Compound; Symmetry; Method; Electron-phonon resistivity at 300 K [uOhm cm]
Ir2P; Fm-3m; PBEsol+SOC; 6.1